With GFN1-xTB (tight binding), we obtain for Al4PAs3 (Pc) (remark: without LO-TO splitting) a highest optical phonon frequency at Γ of 405 cm-1.
Calculations on NaCl-type YS with r²SCAN yield an electronic density of states at the Fermi level N(E$_F$) of 0.451 states/eV per atom and an average Fermi velocity of 8.855 10⁵ m/s.
Calculations on PdNi$_3$Si$_2$ (P-3m1) (at 3 GPa) with SevenNet-0 (machine-learned potential) yield a volume of 11.7 Å³ per atom.
With PBE+D3(BJ), we obtain for In$_4$S$_3$Se$_3$ (P2/m) (+3% (001) biaxial strain) a volume of 25.0 Å³ per atom.